- bare Co(0001), surface Co atom (bonded to 9 Co, and to Cl of the adsorbate; level with the adsorbate-free surface's top heavy atom; one of 3 alike) beside the adsorbed product of the step WCl5 → WCl4* + Cl*, coverage 1.19 per nm²: r2SCAN ΔSCF on r2SCAN+rVV10 geometries (remark: its lab check passed, but had no case like this; the program warned about the relaxation's electronic state; the product may have lower forms; about the mean of a spin-split line) Co 2p3/2 binding energy shift relative to the substrate peak -0.17 eV, Co 2p3/2 XPS shift due to initial-state effects, measured from the substrate's own peak -0.12 eV, Co 2p3/2 final-state shift vs. the substrate line -0.05 eV
- hydroxylated (-111) surface of monoclinic ZrO2 with 4.5 bridging OH groups per nm², Co atom (in C12H10Co2O6; bonded to 6 C and Co) of reacted dicobalt hexacarbonyl tert-butylacetylene (rearranged), θ = 0.75 nm⁻²: r2SCAN ΔSCF on r2SCAN+rVV10 geometries (remark: not checked against measurements; other products may be lower; less sure for a transition metal in a compound) core-level Co 2p3/2 binding-energy shift (relative to Co bonded to 5 C and Co in gaseous CCTBA) -0.87 eV, initial-state part of the Co 2p3/2 shift (relative to Co bonded to 5 C and Co in gaseous CCTBA) 0.18 eV, final-state (screening) part of the Co 2p3/2 shift (relative to Co bonded to 5 C and Co in gaseous CCTBA) -1.05 eV
- adsorbate-free W(110), Co atom (in C5H5Co; bonded to 5 C, and to 4 W of the surface) of the adsorbed product of the step Co(C5H5)(CO)* → Co(C5H5)* + CO* (earlier: CoCp(CO)2 dissociates at its bond to CO), θ = 0.88 nm⁻²: PBEsol ΔSCF on r2SCAN+rVV10 geometries (remark: not checked against measurements; the product may have lower forms; less sure for a transition metal in a compound) core-level Co 2p3/2 binding-energy shift (relative to Co bonded to 7 C in gaseous CoCp(CO)2, after adding the adsorbate-free surface's work function) -2.73 eV
- Ru(0001), with a quarter layer of O in hcp hollows (2×2), Co atom (bonded to N and 3 C, and to 3 Ru of the surface) of intact adsorbed Co(CO)3(NO), coverage 0.99 per nm²: r2SCAN ΔSCF on r2SCAN+rVV10 geometries (remark: not checked against measurements; less sure for a transition metal in a compound) Co 2p3/2 CLS after adding the surface's pre-adsorption work function (ref. Co bonded to N and 3 C in Co(CO)3(NO) gas) -2.71 eV, initial-state part of the Co 2p3/2 shift (relative to Co bonded to N and 3 C in gaseous Co(CO)3(NO), after adding the adsorbate-free surface's work function) 0.04 eV, final-state (screening) part of the Co 2p3/2 shift (relative to Co bonded to N and 3 C in gaseous Co(CO)3(NO), after adding the adsorbate-free surface's work function) -2.75 eV
- adsorbate-free Al(111), Co atom (bonded to 4 C, and to 3 Al of the surface) of intact adsorbed CoCp(CO)2, θ = 0.91 nm⁻²: PBEsol ΔSCF on r2SCAN+rVV10 geometries (remark: not checked against measurements; partly dissociated, with a bond stretched by over 18%; less sure for a transition metal in a compound) core-level Co 2p3/2 binding-energy shift (relative to Co bonded to 7 C in gaseous CoCp(CO)2, after adding the adsorbate-free surface's work function) -2.97 eV
- Si-terminated bare CoSi2(111) surface (outermost trilayer Si-Co-Si), surface Co atom (bonded to 7 Si, and to P of the adsorbate; 0.2 Å below the adsorbate-free surface's top heavy atom) beside intact adsorbed PCl3, θ = 0.91 nm⁻²: RPBE ΔSCF on r2SCAN+rVV10 geometries (remark: its lab check passed, but had no case like this; at best metastable, as a reacted form is lower) Co 2p3/2 binding energy shift relative to the substrate peak 0.16 eV